{"compound": "α-Al2O3 (0001) (hydroxylated, bridging OH: 15.3 nm⁻²)", "system": "surface O atom (bonded to H and 2 Al, and to Al of the adsorbate; donating 2 H bonds to O; 0.1 Å above the adsorbate-free surface's top heavy atom) beside the adsorbed product of the step O-H* + AlMe2(OiPr) → O-AlMe(OiPr)* + CH4, coverage 0.73 per nm²", "method": "PBEsol ΔSCF on r2SCAN+rVV10 geometries", "remark": "its lab check passed, but had no case like this; the product may have lower forms", "EB(O 1s) (adsorbate-free surface E_vac = 0, calibrated to one experimental line) [eV]": 536.18, "O 1s binding energy shift relative to the substrate peak [eV]": 1.84}
{"compound": "clean monoclinic HfO2(-111) surface", "system": "surface O atom (bonded to H and 2 Hf; 0.1 Å above the adsorbate-free surface's top heavy atom) beside reacted H2S (split into SH (on Hf) and H (on O)), coverage 0.76 per nm²", "method": "r2SCAN ΔSCF on r2SCAN+rVV10 geometries", "remark": "its lab check passed, but had no case like this; other products may be lower", "EB(O 1s) (adsorbate-free surface E_vac = 0, calibrated to one experimental line) [eV]": 537.03, "O 1s binding energy shift relative to the substrate peak [eV]": 1.55, "initial-state contribution to the O 1s core-level shift relative to the substrate peak [eV]": 0.44, "final-state component of the O 1s CLS (referenced to the substrate line) [eV]": 1.11}
{"compound": "α-cristobalite SiO2 (101) with a trimethylsiloxy grafting density of 2.4 nm⁻² and a surface OH density of 2.4 nm⁻²", "system": "surface O atom (bonded to Si, and to Si of the adsorbate; 3.3 Å below the adsorbate-free surface's top heavy atom) beside the adsorbed product of the step O-H* + SiMe3(NMe2) → O-SiMe3* + HNMe2, coverage 0.61 per nm²", "method": "r2SCAN ΔSCF on r2SCAN+rVV10 geometries", "remark": "its lab check passed, but had no case like this; one of several forms of this termination; the product may have lower forms", "EB(O 1s) (adsorbate-free surface E_vac = 0, calibrated to one experimental line) [eV]": 536.67, "O 1s binding energy shift relative to the substrate peak [eV]": -0.60, "initial-state contribution to the O 1s core-level shift relative to the substrate peak [eV]": -0.42, "final-state component of the O 1s CLS (referenced to the substrate line) [eV]": -0.18}
{"compound": "clean NiSi(010) (Pnma setting, b the shortest axis)", "system": "O atom (bonded to N, and to Si of the surface) of intact adsorbed Co(CO)3(NO), coverage 0.89 per nm²", "method": "r2SCAN ΔSCF on r2SCAN+rVV10 geometries", "remark": "its lab check passed, but had no case like this; the thin slab distorts; the surface is metastable, as it has a lower form; partly dissociated, with a bond stretched by over 18%; a bond of the surface opens", "O 1s binding energy (referenced to the Fermi level, calibrated to one measured line) [eV]": 531.11}
{"compound": "clean surface of InGaZnO4 in the amorphous phase", "system": "surface O atom (bonded to 3 Zn, and to Ga of the adsorbate; 1.7 Å below the adsorbate-free surface's top heavy atom) beside reacted GaEt3 (split into C4H10Ga (on O) and C2H5 (on Ga)), coverage 0.86 per nm²", "method": "PBEsol ΔSCF on r2SCAN+rVV10 geometries", "remark": "its lab check passed, but had no case like this; one small patch, and a learned potential made the glass; other products may be lower", "EB(O 1s) (adsorbate-free surface E_vac = 0, calibrated to one experimental line) [eV]": 536.20, "O 1s binding energy shift relative to the substrate peak [eV]": 0.11}
{"compound": "clean RuAl(110)", "system": "O atom (bonded to C, and to Ru of the surface; one of 2 alike) of intact adsorbed CO2, coverage 1.00 per nm²", "method": "r2SCAN ΔSCF on r2SCAN+rVV10 geometries", "remark": "its lab check passed, but had no case like this", "O 1s binding energy (referenced to the Fermi level, calibrated to one measured line) [eV]": 530.71}
{"compound": "Mo(110), with half a layer of O in threefold hollows (2×1)", "system": "O atom (bonded to C, and to 2 Mo of the surface) of intact adsorbed CO2, coverage 0.89 per nm²", "method": "RPBE ΔSCF on r2SCAN+rVV10 geometries", "O 1s binding energy (referenced to the Fermi level, calibrated to one measured line) [eV]": 531.17}
{"compound": "Ru(0001) surface with a 1/4 ML p(2×2) oxygen adlayer in hcp hollow sites", "system": "surface O atom (bonded to 3 Ru, and to Mo of the adsorbate; 0.1 Å above the adsorbate-free surface's top heavy atom) beside reacted MoOCl4 (split into Cl3MoO (on O and Ru) and Cl (on Ru)), coverage 0.99 per nm²", "method": "PBEsol ΔSCF on r2SCAN+rVV10 geometries", "remark": "its lab check passed, but had no case like this; other products may be lower", "O 1s binding energy (referenced to the Fermi level, calibrated to one measured line) [eV]": 530.66}
{"compound": "amorphous Ta2O5 with 4.7 OH groups/nm²", "system": "surface O atom (bonded to 2 Ta, and to Ti of the adsorbate; 1.7 Å below the adsorbate-free surface's top heavy atom) beside the adsorbed product of the step O-H* + Ti(NMe2)4 → O-Ti(NMe2)3* + HNMe2, coverage 0.79 per nm²", "method": "r2SCAN ΔSCF on r2SCAN+rVV10 geometries", "remark": "its lab check passed, but had no case like this; one small patch, and a learned potential made the glass; the surface is metastable, as it has a lower form; the product may have lower forms", "EB(O 1s) (adsorbate-free surface E_vac = 0, calibrated to one experimental line) [eV]": 535.04, "O 1s binding energy shift relative to the substrate peak [eV]": -0.19, "initial-state contribution to the O 1s core-level shift relative to the substrate peak [eV]": -0.19, "final-state component of the O 1s CLS (referenced to the substrate line) [eV]": 0.00}
{"compound": "clean (111) surface of copper", "system": "O atom (bonded to C and Si, and to Cu of the surface; one of 2 alike) of intact adsorbed Si(nPr)(OMe)3, coverage 0.67 per nm²", "method": "RPBE ΔSCF on r2SCAN+rVV10 geometries", "remark": "its lab check passed, but had no case like this", "O 1s binding energy (referenced to the Fermi level, calibrated to one measured line) [eV]": 532.75}
{"compound": "hydroxylated wurtzite ZnO(0001) (5.6 bridging OH/nm²)", "system": "surface O atom (bonded to H and Zn, and to Al of the adsorbate; donating an H bond to O; 0.6 Å above the adsorbate-free surface's top heavy atom; one of 2 alike) beside reacted AlMe2Cl (split into C2H6Al (on O) and Cl (on Zn)), coverage 0.92 per nm²", "method": "PBEsol ΔSCF on r2SCAN+rVV10 geometries", "remark": "its lab check passed, but had no case like this; the slab has an unscreened polarization field; the slab's own field lowers the top's lines by roughly 0.2 eV against the substrate's; other products may be lower", "EB(O 1s) (adsorbate-free surface E_vac = 0, calibrated to one experimental line) [eV]": 534.58, "O 1s binding energy shift relative to the substrate peak [eV]": 1.06}